Calculated properties

Crystal & Space group & Case & Theory & Remark & Result \\
\hline
hexagonal Nb$_{4}$B$_{2}$SnAs & #187 & - & r²SCAN & - & e-ph resistivity at room temperature (I ∥ ab) 27.12 micro-ohm cm; c-axis electron-phonon resistivity at room temperature 28.52 micro-ohm cm; λ$_{e}$-ph 0.302; electron MFP at room temperature 8.031 nm \\
tetragonal PtBaGe$_{3}$ & #107 & - & PBEsol & - & e-ph resistivity at room temperature (I ∥ ab) 16.75 micro-ohm cm; c-axis electron-phonon resistivity at room temperature 25.13 micro-ohm cm; λ$_{e}$-ph 0.357; electron MFP at room temperature 9.983 nm \\
tetragonal SnHf$_{2}$As$_{3}$ & #115 & in the unit cell of Hf$_{2}$GeAs$_{3}$ & r²SCAN & - & e-ph resistivity at room temperature (I ∥ ab) 17.77 micro-ohm cm; c-axis electron-phonon resistivity at room temperature 112.9 micro-ohm cm; λ$_{e}$-ph 0.475; electron MFP at room temperature 9.732 nm \\
trigonal Nb$_{2}$Ta$_{2}$CN & #164 & in the unit cell of Ta$_{2}$Mo$_{2}$CN & r²SCAN & - & e-ph resistivity at room temperature (I ∥ ab) 18.41 micro-ohm cm; c-axis electron-phonon resistivity at room temperature 13.75 micro-ohm cm; λ$_{e}$-ph 0.439; electron MFP at room temperature 7.789 nm \\
trigonal VZrTa$_{3}$N$_{5}$ & #156 & in the unit cell of Ta$_{3}$NbVN$_{5}$ & r²SCAN & - & e-ph resistivity at room temperature (I ∥ ab) 19.75 micro-ohm cm; c-axis electron-phonon resistivity at room temperature 110.1 micro-ohm cm; λ$_{e}$-ph 0.278; electron MFP at room temperature 15.50 nm \\
hexagonal PdV$_{2}$N & #194 & in the unit cell of Ti$_{2}$PdN & r²SCAN & - & e-ph resistivity at room temperature (I ∥ ab) 24.94 micro-ohm cm; c-axis electron-phonon resistivity at room temperature 39.08 micro-ohm cm; λ$_{e}$-ph 0.451; electron MFP at room temperature 3.854 nm \\
hexagonal Al$_{3}$Mo$_{4}$ & #191 & in the unit cell of Nb$_{4}$Al$_{3}$ & PBEsol & doubtful & e-ph resistivity at room temperature (I ∥ ab) 212.3 micro-ohm cm; c-axis electron-phonon resistivity at room temperature 93.09 micro-ohm cm; λ$_{e}$-ph 2.540; electron MFP at room temperature 1.255 nm \\
La4Sc & I4/m & - & r²SCAN & doubtful & e-ph resistivity at room temperature (I ∥ ab) 204.2 micro-ohm cm; c-axis electron-phonon resistivity at room temperature 148.8 micro-ohm cm; λ$_{e}$-ph 1.586; electron MFP at room temperature 0.922 nm \\
rhombohedral AgPdSrMg & #160 & - & r²SCAN & - & e-ph resistivity at room temperature (I ∥ ab) 7.039 micro-ohm cm; c-axis electron-phonon resistivity at room temperature 15.96 micro-ohm cm; λ$_{e}$-ph 0.203; electron MFP at room temperature 19.13 nm \\
HfZrTiN3 & P-6m2 & - & r²SCAN & - & e-ph resistivity at room temperature (I ∥ ab) 43.24 micro-ohm cm; c-axis electron-phonon resistivity at room temperature 14.71 micro-ohm cm; λ$_{e}$-ph 0.432; electron MFP at room temperature 6.532 nm \\
hexagonal RhPt$_{3}$ & #187 & - & PBEsol & doubtful & e-ph resistivity at room temperature (I ∥ ab) 14.87 micro-ohm cm \\
tetragonal Ti$_{2}$LaSi$_{2}$N & #139 & - & r²SCAN & - & e-ph resistivity at room temperature (I ∥ ab) 113.5 micro-ohm cm; c-axis electron-phonon resistivity at room temperature 94.48 micro-ohm cm; λ$_{e}$-ph 0.853; electron MFP at room temperature 1.641 nm \\
tetragonal CoLuBN & #129 & in the unit cell of YCoBN & r²SCAN & - & e-ph resistivity at room temperature (I ∥ ab) 16.60 micro-ohm cm; c-axis electron-phonon resistivity at room temperature 20.73 micro-ohm cm; λ$_{e}$-ph 0.124; electron MFP at room temperature 20.91 nm \\
ZrCo2P2 & P-3m1 & - & r²SCAN & - & e-ph resistivity at room temperature (I ∥ ab) 42.15 micro-ohm cm; c-axis electron-phonon resistivity at room temperature 34.45 micro-ohm cm; λ$_{e}$-ph 0.609; electron MFP at room temperature 2.994 nm \\
tetragonal Al$_{4}$BaGe$_{2}$Si & #123 & - & r²SCAN & - & e-ph resistivity at room temperature (I ∥ ab) 18.47 micro-ohm cm; c-axis electron-phonon resistivity at room temperature 122.4 micro-ohm cm; λ$_{e}$-ph 0.613; electron MFP at room temperature 8.521 nm \\
Ta4W5 & P-3m1 & - & r²SCAN & - & e-ph resistivity at room temperature (I ∥ ab) 6.273 micro-ohm cm; c-axis electron-phonon resistivity at room temperature 8.244 micro-ohm cm; λ$_{e}$-ph 0.318; electron MFP at room temperature 13.23 nm \\